{"formula": "BaPt4Al4(100) slab", "sg": "#87", "case": "film thickness 8.7 Å", "xc": "PET-MAD-S 1.6 (machine-learned potential)", "surface formation energy [J m-2]": 1.38}
{"formula": "PbCd3S4(010) slab", "sg": "#8", "case": "film thickness 8.4 Å", "xc": "DFT (r2SCAN)", "surface formation energy [J m-2]": 0.35}
{"formula": "PuRh3(111) slab", "sg": "#221", "case": "film thickness 9.1 Å", "xc": "DFT (r2SCAN)", "surface formation energy [J m-2]": 1.87}
{"formula": "Ni4Si(110) slab", "sg": "#87", "case": "film thickness 7.7 Å", "xc": "HSEsol", "remark": "doubtful: it includes the strain energy of another functional's geometry", "surface formation energy [J m-2]": 2.64}
{"formula": "YPo(001) slab", "sg": "#225", "case": "film thickness 6.2 Å", "xc": "r2SCAN+rVV10", "surface formation energy [J m-2]": 0.26}
{"formula": "MgAl2B6(10-10) slab", "sg": "#191", "case": "film thickness 13.6 Å", "xc": "DFT (r2SCAN)", "surface formation energy [J m-2]": 2.81}
{"formula": "Li2NbVSe4(11-20) slab", "sg": "#187", "case": "film thickness 5.1 Å", "xc": "DFT (PBEsol)", "surface formation energy [J m-2]": 1.03}
{"formula": "Na4CdAs2(11-20) slab", "sg": "#166", "case": "film thickness 12.8 Å", "xc": "HISS", "remark": "doubtful: it includes the strain energy of another functional's geometry", "surface formation energy [J m-2]": 0.38}
{"formula": "CrNiN2", "sg": "I-42d", "case": "(110) surface, 6.1 Å film", "xc": "SevenNet-l3i5 (machine-learned potential)", "surface formation energy [J m-2]": 1.12}
{"formula": "YScPd2", "sg": "Fm-3m", "case": "(110) surface, 9.5 Å film", "xc": "vdW-DF3-opt1", "remark": "doubtful: it includes the strain energy of another functional's geometry", "surface formation energy [J m-2]": 1.25}
{"formula": "TaMnGe(10-10) slab", "sg": "#189", "case": "film thickness 16.7 Å", "xc": "hybrid DFT (HSE06)", "remark": "doubtful: it includes the strain energy of another functional's geometry", "surface formation energy [J m-2]": 2.35}
{"formula": "Ta5W4Al(101) slab", "sg": "#123", "case": "film thickness 9.6 Å", "xc": "PET-OMat-S (machine-learned potential)", "surface formation energy [J m-2]": 3.07}
{"formula": "VO2(101) slab", "sg": "#87", "case": "film thickness 8.1 Å", "xc": "DFT (LDA)", "remark": "doubtful: it includes the strain energy of another functional's geometry", "surface formation energy [J m-2]": 1.22}
{"formula": "Rb2PdSSe(100) slab", "sg": "#44", "case": "film thickness 3.7 Å", "xc": "DFT (r2SCAN)", "surface formation energy [J m-2]": 0.56}
{"formula": "HgSn3SbAs(100) slab", "sg": "#11", "case": "film thickness 8.7 Å", "xc": "PET-OMat-S (machine-learned potential)", "surface formation energy [J m-2]": 0.21}
{"formula": "TiNi3Zn2(110) slab", "sg": "#123", "case": "film thickness 7.7 Å", "xc": "MACE-MPA-0 (machine-learned potential)", "surface formation energy [J m-2]": 1.57}